Calculated properties

We ran DFT (PBEsol) on dimolybdenum nitride (R-3m) (P = 4 GPa) and found that its minimum optical phonon frequency ω_min at the Γ point (imaginary modes negative) is 144.1 cm^-1. We ran rSCAN on ordered Sn0.125Si0.875 (Amm2) and found that its calculated VBM–CBM gap is 0.39 eV. We ran DFT (r2SCAN) on Ca2SrHf2O7 (I4/mmm) and found that its atomic volume is 14.1 Å³ per atom. When Zn2Cd3In2S8 (F222) is calculated with DFT (PBEsol), the enthalpy of formation is -0.65 eV/atom. We ran DFT (r2SCAN) on NbAu (P4/nmm) and found that its enthalpy of formation is -0.14 eV/atom. We ran DFT (PBEsol) on KNaCdSiS2Se2 (P1) and found that its enthalpy of formation is -0.85 eV/atom. When Ti3C2 (C2/m) is calculated with DFT (r2SCAN), the enthalpy of formation is -0.96 eV/atom. When CsRbSrTe2O8 (R3m) is calculated with DFT (r2SCAN), the electron effective mass m* is 0.51 m_e. We ran DFT-LDA on P2OS2 (Cmc21) and found that its calculated lowest direct band-gap energy E_dir is 1.171 eV. When ZnSb2 (Immm) is calculated with DFT (r2SCAN), the enthalpy of formation is 0.13 eV/atom. When Ba2TiNbO6 (Fm-3m) (P = 2 GPa) is calculated with DFT (r2SCAN), the resistivity ρ at 300 K is 17.8 uOhm cm. We ran DFT (PBEsol) on orthorhombic NiGe (Pnma) (-3% biaxial strain in the (001) plane) (remark: doubtful) and found that its energy difference ΔE with respect to the unstrained lattice is 16.92 meV/atom. When ordered Rb0.5K0.5CdP (P-3m1) is calculated with BEEF-vdW (remark: without LO-TO splitting), the highest-frequency Γ mode without LO–TO splitting is 250 cm^-1. When NaSc2BiO6 (R3) (P = 8 GPa) is calculated with DFT (PBEsol) (remark: without LO-TO splitting), the highest-frequency Γ mode without LO–TO splitting is 682 cm^-1. When LaScNi2Ga2 (P-3m1) is calculated with hybrid DFT (HSE06), the enthalpy of formation is -0.64 eV/atom. When Ga7PBi6 (I-4m2) is calculated with hybrid DFT (HSE06), the atomic volume is 30.1 Å³ per atom. When SnSi2O6 (C2) is calculated with hybrid DFT (HSE06), the calculated VBM–CBM gap is 5.33 eV. When VCrO2 (R-3m) (on the lattice of VMoO2) is calculated with DFT (PBEsol), the mean distance to the closest neighbouring atom is 2.011 Å and the mean bond length between the Cr site and its 2 nearest neighbours is 2.017 Å. When LaPtIn3 (Fmm2) is calculated with PBEsol+SOC, the calculated VBM–CBM gap is 0.00 eV. We ran DFT (r2SCAN) on Sc6Bi3SbTe2 (C2) and found that its ρ is 6.698 g/cm3, its mean distance to the closest neighbouring atom is 2.941 Å, its length of lattice vector a is 7.284 Å, its unit-cell parameter b is 12.62 Å, its cell length c is 7.284 Å and its ∠(a, c) of the conventional cell is 109.4 °. When Ir5LiAl4 (P4/mmm) is calculated with PET-MAD-S 1.6 (machine-learned potential), the atomic volume is 13.2 Å³ per atom. When Ag2ZnGeTe4 (I-4) (+1.2% shear strain between [100] and [001]) is calculated with DFT (PBEsol), the energy difference ΔE with respect to the unstrained lattice is 0.310 meV/atom and the σ_shear is 0.280 GPa. When ordered Cd0.25Zn0.5Hg0.25Se0.75Te0.25 (Cm) is calculated with DFT (r2SCAN), the enthalpy of formation is -0.58 eV/atom. When ordered SnSe0.5S1.5 (R-3m) is calculated with WC, the calculated VBM–CBM gap is 0.71 eV. When Ti2Zr3WC3 (P3m1) is calculated with DFT (PBEsol) (remark: without LO-TO splitting), the highest-frequency Γ mode without LO–TO splitting is 637 cm^-1. When Mg2Y6Ga3Si (I4mm) (-0.8% (001) biaxial strain) is calculated with DFT (PBEsol) (remark: without LO-TO splitting), the highest-frequency Γ mode without LO–TO splitting is 238 cm^-1. We ran r2SCAN+D3(BJ) on CaMgAsCl (R-3m) (P = 3 GPa) and found that its atomic volume is 22.5 Å³ per atom. When CsAgZnTe2 (I-4m2) is calculated with PET-OMat-S+D3(BJ) (machine-learned potential) (remark: without LO-TO splitting), the highest-frequency Γ mode without LO–TO splitting is 158 cm^-1. When ZrCrGe (I4/mmm) is calculated with DFT-LDA, the average DOS within approximately ±0.4 eV of the Fermi level is 0.807 states/eV per atom. When TiGeO4 (Cmmm) (at 15 GPa) is calculated with hybrid DFT (HSE06), the calculated lowest direct band-gap energy E_dir is 3.013 eV. We ran DFT (PBEsol) on Ti4CN3 (R-3m) and found that its enthalpy of formation is -1.69 eV/atom. We ran DFT (r2SCAN) on Rb2AgRhF6 (Fm-3m) (on the lattice of Cs2AgRhF6) and found that its minimum optical phonon frequency ω_min at the Γ point (imaginary modes negative) is 31.66 cm^-1, its mean high-frequency relative permittivity is 2.916, its long-wavelength index of refraction (isotropic average) is 1.708 and its extraordinary minus ordinary refractive index is 0.000.